DFT results

Crystal; System; Method; Remark; Result
Ga-Zn-O in the amorphous phase (Ga:Zn at. ratio 2:1); 48 Ga atoms, quenched, defect-free, sample ID 8; r2SCAN; "such values missed their lab check; a learned potential made the glass"; "mean size of the quadrupole coupling C_Q of ⁷¹Ga (over all) 15.1 MHz; mean size of the quadrupole coupling C_Q of ⁷¹Ga (over the 38 bonded to 4 O) 15.8 MHz; mean size of the quadrupole coupling C_Q of ⁷¹Ga (over the 10 bonded to 5 O) 12.4 MHz"
a-Ga2O3; 72 Ga atoms, quenched, defect-free, sample ID 6; r2SCAN; "such values missed their lab check; a learned potential made the glass"; "mean size of the quadrupole coupling C_Q of ⁷¹Ga (over all) 16.9 MHz; mean size of the quadrupole coupling C_Q of ⁷¹Ga (over the 37 bonded to 4 O) 16.9 MHz; mean size of the quadrupole coupling C_Q of ⁷¹Ga (over the 31 bonded to 5 O) 17.4 MHz; mean size of the quadrupole coupling C_Q of ⁷¹Ga (over the 4 bonded to 6 O) 12.8 MHz"
Ga-Zn-O in the amorphous phase (Ga:Zn at. ratio 1:1); 36 Ga atoms, quenched, defect-free, sample ID 3; HSE06 on r2SCAN geometries; "such values missed their lab check; a learned potential made the glass"; "mean size of the quadrupole coupling C_Q of ⁷¹Ga (over all) 17.2 MHz; mean size of the quadrupole coupling C_Q of ⁷¹Ga (over the 28 bonded to 4 O) 16.3 MHz; mean size of the quadrupole coupling C_Q of ⁷¹Ga (over the 8 bonded to 5 O) 20.3 MHz"
amorphous indium gallium zinc oxide with an atomic ratio of In:Ga:Zn = 1:4:1; 48 Ga atoms, quenched, defect-free, sample ID 5; HSE06 on r2SCAN geometries; "such values missed their lab check; a learned potential made the glass"; "mean size of the quadrupole coupling C_Q of ⁷¹Ga (over all) 16.4 MHz; mean size of the quadrupole coupling C_Q of ⁷¹Ga (over the 30 bonded to 4 O) 16.8 MHz; mean size of the quadrupole coupling C_Q of ⁷¹Ga (over the 17 bonded to 5 O) 16.0 MHz"
amorphous indium gallium zinc oxide with an atomic ratio of In:Ga:Zn = 2:1:2; 14 Ga atoms, quenched, defect-free, sample ID 7; HSE06 on r2SCAN geometries; "such values missed their lab check; a learned potential made the glass"; "mean size of the quadrupole coupling C_Q of ⁷¹Ga (over all) 16.8 MHz; mean size of the quadrupole coupling C_Q of ⁷¹Ga (over the 7 bonded to 4 O) 16.2 MHz; mean size of the quadrupole coupling C_Q of ⁷¹Ga (over the 7 bonded to 5 O) 17.3 MHz"
amorphous In-Ga oxide (In:Ga = 2:1); 24 Ga atoms, defect-free, quenched sample 6; r2SCAN; "such values missed their lab check; a learned potential made the glass"; "mean size of the quadrupole coupling C_Q of ⁷¹Ga (over all) 16.8 MHz; mean size of the quadrupole coupling C_Q of ⁷¹Ga (over the 11 bonded to 4 O) 18.5 MHz; mean size of the quadrupole coupling C_Q of ⁷¹Ga (over the 12 bonded to 5 O) 15.2 MHz"